Calculated properties

| crystal | symmetry | case | theory | remark | result |
|---|---|---|---|---|---|
| surface reaction HCHO* → HCO* + H* on the Si-terminated PtSi(011) surface (axes b < a < c) | - | - | RPBE//rev-vdW-DF2 | - | reaction barrier measured from the adsorbed reactant 1.54 eV; energy of the activated complex relative to the reactant in the gas phase 0.03 eV |
| amorphous Al2O3 with 7.2 OH per nm² | - | reaction Si2H6 → SiH2(SiH3)* + H*, 1.11 nm² cell | r²SCAN+rVV10 | a product has no bond to the surface, and might desorb; one patch of a glass that a learned potential made; the slab has a lower form | length of the new Si-O bond in the product 1.67 Å; length of the new H-Al bond in the product 1.60 Å |
| zero-bias MIM junction of FE HfO2(001) (Pca2_1) with Ti(0001) on both sides | - | thickness 8 cation layers, hcp-Ti strained to the film's in-plane lattice, single domain, abrupt interfaces, cubic fluorite as the polarization reference | PBEsol on r²SCAN+rVV10 geometries | the same calculation in r2SCAN+rVV10 missed its lab check; includes any change in the interface's bonding | change in electron Schottky barrier height on polarization reversal (P away from minus toward the electrode) 0.24 eV |
| freestanding Hf0.5Zr0.5O2 membrane with (100) faces and 4 cation layers, derived from the centrosymmetric Pbcn polymorph | - | clean slab, Hf and Zr on alternating planes, indexed to a 4.9 × 5.7 × 5.2 Å bulk cell | one-shot HSE06 on r²SCAN+rVV10 orbitals and geometries | not checked against measurements; the k-mesh can miss a band edge | average ionization potential of the two surfaces 8.32 eV; E_vac − E_CBM averaged over both faces 2.74 eV; theoretical energy gap (counting any surface states) 5.58 eV |
| a-InZnO (In:Zn = 1:1) | - | O atom (neighbours Zn at 2.03 Å (which has 4 O), In at 2.09 Å (5 O), In at 2.19 Å (6 O), In at 2.27 Å (6 O)), quenched structure 1, no defects, broadening of 1 eV, energy axis shifted so the ZnO peak matches experiment | LAK with a full core hole on r²SCAN geometries | not checked against measurements; a learned potential made the glass | oxygen K-edge photoabsorption cross section at peak 1 of 3 1.00 Mb; O K-edge XANES peak height (absolute cross section, 2nd of 3 peaks) 0.66 Mb; O K-edge NEXAFS cross section at the 3rd of 3 maxima 0.75 Mb |
| α-cristobalite SiO2(101) with 4.9 single silanols per nm² | - | reaction O-H* + SiMe3(NMe2) → O-SiMe3* + HNMe2 (SiMe3(NMe2) = (dimethylamino)trimethylsilane), 1.63 nm² cell, gas at 10 Pa | transition-state theory on r²SCAN+rVV10 | this method missed its lab check on sticking probabilities | base-10 logarithm of the per-site net rate in s⁻¹ at 150 °C, assuming no competing reactions 1.0; base-10 logarithm of the per-site net rate in s⁻¹ at 250 °C, assuming no competing reactions 0.3; base-10 logarithm of the per-site net rate in s⁻¹ at 350 °C, assuming no competing reactions -0.2; base-10 logarithm of the per-site net rate in s⁻¹ at 450 °C, assuming no competing reactions -0.5 |
| H–Si(111) (one Si–H bond per surface Si) | - | loss peak (mostly the Si-H stretch of SiH bonded to three Si) in the infrared difference spectrum (after less before, reacting groups only, field normal to the surface, 20 cm-1 line width) of the step Si-H* + SiMe3(NMe2) → Si-SiMe3* + HNMe2, cell covering 1.2 square nanometres | r²SCAN+rVV10 | not checked against measurements; this method's intensities are noisy on Si and Ge, and weak ones by twofold or more; the product may have lower forms | lost infrared intensity, normalised to one cell and quoted for a single line of matching height 78 km/mol |
| CHC* dissociation into CH* and C* on Ru(0001) with 3.9 preadsorbed N atoms per nm² | - | 1.02 nm² of surface per periodic cell | RPBE//rev-vdW-DF2 | not checked against measurements; the layer rearranges into a higher form than its reference, and a lower one may exist; the search may have missed a lower arrangement of the layer | reaction energy with each species adsorbed separately 0.32 eV |
| the reaction SiIOC(CH3)(CHC(CH3)(O))* → acac* + SiI* on Ru/Si-terminated CsCl-type RuSi(110) | - | acac: acetylacetonate | RPBE//rev-vdW-DF2 | not checked against measurements | reaction energy with each species adsorbed separately 0.28 eV |
| elementary step *Cp → *cyclo[CCHCHCHCH] + *H on the Al/Co termination of CoAl(110) | - | - | rev-vdW-DF2 | - | stretched C-H bond length in the TS geometry (bond breaking) 1.69 Å; magnitude of the imaginary vibrational wavenumber at the saddle point, slab kept rigid 734 cm^-1; Bader charge on the adsorbate in the transition state (net) -0.95 e; ZPE correction to the forward barrier -0.15 eV |
| the gas-phase dissociation ZrMeCl3 → ZrCl3 + CH3 | - | - | ωB97M-V//ωB97X-D3(BJ) | not checked against measurements | 0 K bond dissociation energy 3.00 eV |
| Ce-substituted Pca2₁ HfO2, 6.25% of cation sites | - | (111) epitaxial film, biaxial strain of -1%, alloy modelled by one Hf30Ce2O64 SQS, spatially uniform switching via a tetragonal structure | r²SCAN+rVV10 | this method missed its lab check; real films switch at far lower fields | ideal coercive field from the steepest point of the switching energy profile, forward 15.6 MV/cm; intrinsic coercive field from the maximum slope of the switching path, backward 15.9 MV/cm |
| InAl7N8 | Cm | Nb on In's site, an ordered alloy, with the pure elements as reservoirs | HSE06 | a hybrid suits this metal reservoir poorly; not checked against measurements | formation energy for EF in the middle of the band gap -1.59 eV; defect charge state q (EF at midgap) 2 e; defect formation energy ΔHD,q (q = +2, EF = EV) -6.14 eV; defect formation energy ΔHD,q (q = +1, EF = EV) -3.34 eV; defect formation energy ΔHD,q (q = 0, EF = EV) 0.23 eV |
| Ca2N | R-3m | r2SCAN structure | r²SCAN + Boltzmann transport with a constant relaxation time | this method missed its lab check on Hall coefficients for a constant mean free path; without dispersion, so weakly bound layers or chains may lie too far apart; so anisotropic that a polycrystal's value can lie far from the mean | ordinary low-field Hall coefficient RH for B ∥ a at 295 K (negative for electrons) -8.11 ×10⁻¹⁰ m³/C; ordinary weak-field Hall coefficient at 295 K with the field along the c axis (negative for electron-like carriers) -4.60 ×10⁻¹⁰ m³/C; directional mean of the ordinary Hall coefficient for ωcτ ≪ 1 at 295 K (RH < 0 for electrons) -6.94 ×10⁻¹⁰ m³/C |
| the reaction BHOH* → BH* + OH* on Mo(111) | - | - | harmonic transition-state theory on optB88-vdW//rev-vdW-DF2 | the same calculation in rev-vdW-DF2 missed its lab check on barriers | log₁₀ of the forward rate constant kf (s⁻¹) at 200 °C 8.7; log₁₀ of the forward rate constant kf (s⁻¹) at 300 °C 9.5; log₁₀ of the forward rate constant kf (s⁻¹) at 400 °C 10.1; log10 of the reverse rate constant in s⁻¹ at 300 °C, per site at unit coverages 6.8 |
| reaction Ni(Cp)* → Ni* + (Cp)* on Ni-terminated δ-Ni2Si(100) (axes b < a < c) | - | - | harmonic transition-state theory on r²SCAN+rVV10//rev-vdW-DF2 | the same calculation in rev-vdW-DF2 missed its lab check on barriers; the saddle has no imaginary mode on a rigid slab | log₁₀ of the forward rate constant kf (s⁻¹) at 200 °C 6.0; log₁₀ of the forward rate constant kf (s⁻¹) at 300 °C 7.3; log₁₀ of the forward rate constant kf (s⁻¹) at 400 °C 8.2; log10 of the reverse rate constant in s⁻¹ at 300 °C, per site at unit coverages 10.9 |